DFT results

r2SCAN+rVV10 with independent particles and HSE06's gap, where absorption reaches 1 per μm predicts that LiScIn2Cl6 (Fm-3m, no. 225) (remark: by direct transitions alone, 0.32 eV above the indirect gap) has a photon energy at which absorption reaches 1 per μm of 4.51 eV.